compound & symmetry & case & method & remark & result \\
\hline
4H-silicon carbide & - & titanium at the silicon position ($\mathrm{Ti_{Si}}$), quasi-cubic Si site, spin moment 0 μB in charge state 0 and 1 μB in charge state -1 & HISS & such values missed their lab check & vertical PL energy, conduction band electron captured by the defect at q = 0 0.17 eV; vertical electron photoionization energy of the defect in charge state -1 1.07 eV; vertical emission energy for radiative capture of a hole by the defect in charge state -1 2.61 eV; vertical photoionization energy for hole emission from charge state 0 3.51 eV \\
monoclinic hafnium oxide & - & lanthanum at the hafnium position ($\mathrm{La_{Hf}}$), spin state with total moment 3 μB for defect charge +2 and 2 μB for defect charge +1 & DD-r²SCAN & the same atoms are lower as another defect; such values missed their lab check & vertical PL energy, conduction band electron captured by the defect at q = +2 4.48 eV \\
β-silicon nitride & No. 176 & phosphorus at the nitrogen position ($\mathrm{P_{N}}$), nitrogen site having 3 silicon neighbours, mean distance 1.74 Å, excess of spin-up over spin-down worth 1 μB at charge +1 and 0 μB at charge 0, charge +1 relaxed to a metastable form & DFT-r2SCAN & one charge is never the lowest (negative U); such energies were too low in their lab check & vertical PL energy, conduction band electron captured by the defect at q = +1 3.65 eV; vertical photoionization energy for hole emission from charge state +1 1.33 eV \\
diamond cubic Si & Fd-3m & Ge on Si's site next to a vacancy of Si, net spin 1 μB at charge +1 and 0 μB at charge 0 & DFT-r2SCAN & the spin is unsure; a lower electronic state was found; such energies were too low in their lab check & vertical PL energy, conduction band electron captured by the defect at q = +1 0.40 eV; vertical photoionization energy for hole emission from charge state +1 0.37 eV \\
gallium nitride (GaN) & - & complex formed by a gallium vacancy and scandium at the gallium position ($\mathrm{V_{Ga}}$–$\mathrm{Sc_{Ga}}$), spin state with total moment 3 μB for defect charge 0 and 2 μB for defect charge -1 & HISS & the spin is unsure; such values missed their lab check & vertical PL energy, conduction band electron captured by the defect at q = 0 1.56 eV; vertical electron photoionization energy of the defect in charge state -1 3.02 eV; vertical emission energy for radiative capture of a hole by the defect in charge state -1 1.03 eV; vertical photoionization energy for hole emission from charge state 0 2.50 eV \\
low quartz (silica) & - & zinc at the silicon position ($\mathrm{Zn_{Si}}$), spin state with total moment 2 μB for defect charge +2 and 1 μB for defect charge +1 & DFT-r2SCAN & it has rearranged away from the named sites; the same atoms are lower as another defect; the spin is unsure; one charge would lose its carrier to a band; such energies were too low in their lab check & vertical PL energy, conduction band electron captured by the defect at q = +2 6.29 eV; vertical photoionization energy for hole emission from charge state +2 0.31 eV \\